We ran HSE on MoWHg2N4 (P-6m2) and found that its computed VBM–CBM gap is 0.00 eV.